Calculated properties

- diamond-type C(111) covered by TiAl(101): r2SCAN+rVV10 (remark: this method failed its lab check) ideal work of separation (W_sep) 2.18 J m⁻², Wad (capped at 2γ_metal) 2.18 J m⁻², contact angle θ 86 deg